At the r2SCAN+rVV10 level, NiBr2F8 in P-1 shows a zz component of the Ni electric-field-gradient tensor in its principal axis system of 5.52 ×10²¹ V/m², a (Vxx − Vyy)/Vzz at the Ni site of 0.60, a Ni quadrupolar coupling magnitude of 21.6 MHz, a highest NQR transition frequency for Ni of 11.4 MHz, a zz component of the Br electric-field-gradient tensor in its principal axis system of -158 ×10²¹ V/m² and a (Vxx − Vyy)/Vzz at the Br site of 0.05.

At the r2SCAN+U level, CrSr2SbO6 in Fm-3m shows an enthalpy of formation of -2.61 eV per atom.

At the r2SCAN level, Sc4PS3 in Cmmm shows a CIELAB lightness of 52, a CIELAB a* of 34, a color parameter b* of 8 and a metric chroma C*ab of 35.

According to r2SCAN, Ga5CuCo6 in Immm has a closest Co–Ga contact distance of 2.44 Å and a closest Co–Cu contact distance of 2.49 Å.

According to r2SCAN, Zr4HfSc2 in R3m has an enthalpy of formation of 0.03 eV per atom.

At the r2SCAN level, IrY8 in P-62m shows a number of electrons in occupied 4d states per Y atom of 2.0, a band center ε_4d − EF of occupied Y states of -1.08 eV, a number of electrons in occupied 5d states per Ir atom of 8.2 and a band center ε_5d − EF of occupied Ir states of -2.58 eV.

According to r2SCAN, Ag2Au3Ge in P21/m has a V/N of 17.6 Å^3/atom.

According to r2SCAN, Ag2Si2O5 in Pbcn has a formation energy relative to the convex hull of 40 meV/atom, an E_coh of 5.28 eV per atom and a ρ_calc of 4.62 g/cm3.

At the r2SCAN level, Au4Fe3 in I4/mmm shows a V/N of 15.4 Å^3/atom.

At the r2SCAN level, BaAlP2O8 in P-3m1 (remark: metallic, and in good metals electrons carry most of the heat) shows a B/G ratio of 1.84, a speed of sound (longitudinal) of 6.31 km/s, a transverse acoustic velocity of 3.54 km/s, a mean sound velocity vm of 3.94 km/s, a θD of 493 K and a minimum lattice thermal conductivity of 1.3 W/(m·K).

At the r2SCAN level, Mg2Ag4ZnGa2 in C2/m shows a modulus of elasticity in shear of 24.3 GPa, an elastic modulus of 66.1 GPa, a Poisson ratio of 0.36, a ρ_calc of 7.34 g/cm3, an inverse volume compressibility of 76.6 GPa and a universal anisotropy index A^U of 2.2.

According to r2SCAN+rVV10 shifted to the HSE06 gap, Ag2LiRbBr4 in I222 has a computed absorption threshold measured from the band-gap energy of 1.25 eV, an E_onset (direct absorption, α = 10/μm) of 4.34 eV, an absorption coefficient at 589 nm from direct transitions of 0.00 per μm and a η_max of an ideal 0.5 μm thick solar cell (direct transitions only) of 0.3 %.